DFT results

- tetragonal TiH2(101), 12.7 Å thick layer: DFT-PBE distance between the film's outermost nuclei 11.91 Å, shortest distance between two atoms 1.885 Å
- MgZnHF3(110) [Cmcm, no. 63], 13.5 Å thick layer: DFT-PBEsol distance between the film's outermost nuclei 12.18 Å, shortest distance between two atoms 1.525 Å
- trigonal Te [P3121], (10-11) surface, 14.8 Å film: DFT-PBEsol distance between the film's outermost nuclei 15.30 Å
- β-Ge3N4(0001), 6.2 Å thick layer: DFT-PBEsol distance between the film's outermost nuclei 5.261 Å
- TiCrH(110) [Amm2, no. 38], 8.7 Å thick layer: DFT-PBEsol (remark: doubtful) distance between the film's outermost nuclei 7.766 Å, shortest distance between two atoms 1.680 Å
- MnTe2(001) [Pa-3, no. 205], 6.7 Å thick layer: DFT-PBE distance between the film's outermost nuclei 5.104 Å
- TlBi(110) [F-43m, no. 216], 14.5 Å thick layer: DFT (r2SCAN) distance between the film's outermost nuclei 12.78 Å, shortest distance between two atoms 2.965 Å
- alpha-KHF2(100) [I4/mcm, no. 140], 11.2 Å thick layer: DFT (r2SCAN) distance between the film's outermost nuclei 9.889 Å, shortest distance between two atoms 1.065 Å
- tetragonal Mn2As(001), 6.3 Å thick layer: DFT-PBE (remark: doubtful) distance between the film's outermost nuclei 3.874 Å
- NiH [Fm-3m], (110) surface, 9.1 Å film: DFT (r2SCAN) distance between the film's outermost nuclei 7.668 Å, shortest distance between two atoms 1.704 Å
- NaLiSiH6 [F-43m], (110) surface, 10.0 Å film: DFT (r2SCAN) (remark: doubtful) distance between the film's outermost nuclei 9.627 Å
- argutite (GeO2), (001)-oriented surface, 4.3 Å thick layer: DFT-PBEsol distance between the film's outermost nuclei 3.218 Å
- ThPd2H2(11-20) [P6/mmm, no. 191], 6.9 Å thick layer: DFT (r2SCAN) distance between the film's outermost nuclei 4.957 Å, shortest distance between two atoms 1.809 Å
- Na2HF(110) [P4/mmm, no. 123], 7.0 Å thick layer: DFT-PBEsol distance between the film's outermost nuclei 4.865 Å, shortest distance between two atoms 2.318 Å
- SrH2(110) [Fm-3m, no. 225], 8.3 Å thick layer: DFT (r2SCAN) distance between the film's outermost nuclei 6.183 Å, shortest distance between two atoms 2.425 Å
- BaH2(100) [Pnma, no. 62], 6.6 Å thick layer: DFT (r2SCAN) distance between the film's outermost nuclei 5.590 Å, shortest distance between two atoms 2.550 Å
- LaPdGa3 [I-4m2], (100) surface, 8.5 Å film: DFT (LDA) (remark: doubtful) distance between the film's outermost nuclei 7.041 Å, shortest distance between two atoms 2.445 Å
- alpha-HGaO2(010) [Pnma, no. 62], 4.5 Å thick layer: DFT-PBEsol distance between the film's outermost nuclei 5.312 Å, shortest distance between two atoms 0.990 Å
- rock-salt KH(110), 11.9 Å thick layer: DFT-PBEsol distance between the film's outermost nuclei 9.748 Å, shortest distance between two atoms 2.676 Å
- Na3HF2 [C2/m], (100) surface, 10.0 Å film: DFT-PBE distance between the film's outermost nuclei 8.367 Å, shortest distance between two atoms 2.246 Å
- HInO2(100) [Pmn21, no. 31], 11.7 Å thick layer: DFT-PBE distance between the film's outermost nuclei 10.38 Å, shortest distance between two atoms 1.019 Å
- HFeSe2(010) [Pnnm, no. 58], 5.9 Å thick layer: DFT-PBE (remark: doubtful) distance between the film's outermost nuclei 5.615 Å
- InCu3O2(100) [P2, no. 3], 9.1 Å thick layer: DFT-PBE (remark: doubtful) distance between the film's outermost nuclei 7.573 Å
- cubic RbBH4 [F-43m], (001) surface, 17.4 Å film: DFT-PBE distance between the film's outermost nuclei 15.49 Å, shortest distance between two atoms 1.231 Å
- rokühnite (H4FeO2Cl2), (110)-oriented surface, 5.8 Å thick layer: DFT-PBE distance between the film's outermost nuclei 4.219 Å, shortest distance between two atoms 0.976 Å
- TaNbCP(11-20) [P-6m2, no. 187], 6.1 Å thick layer: DFT-PBE distance between the film's outermost nuclei 5.028 Å
- Li4RhH4(001) [I4/m, no. 87], 6.1 Å thick layer: DFT-PBEsol distance between the film's outermost nuclei 4.053 Å, shortest distance between two atoms 1.695 Å
- Li4NH(110) [I41/a, no. 88], 3.4 Å thick layer: DFT (r2SCAN) distance between the film's outermost nuclei 2.026 Å, shortest distance between two atoms 1.824 Å
- Cs2PdPt2Se4(110) [Fmmm, no. 69], 5.7 Å thick layer: DFT (r2SCAN) (remark: doubtful: the cells may differ in a second way, such as a distortion that only some of them made, so their differences needn't come from the stated change) distance between the film's outermost nuclei 5.920 Å
- LiAlH4(110) [P-43m, no. 215], 11.3 Å thick layer: DFT-PBEsol distance between the film's outermost nuclei 11.30 Å, shortest distance between two atoms 1.589 Å
- Sr2MgH6 [P-3m1], (10-10) surface, 4.7 Å film: DFT-PBEsol distance between the film's outermost nuclei 3.388 Å, shortest distance between two atoms 1.955 Å
- simple cubic Ge [Pm-3m], (111) surface, 6.2 Å film: DFT-PBEsol distance between the film's outermost nuclei 4.392 Å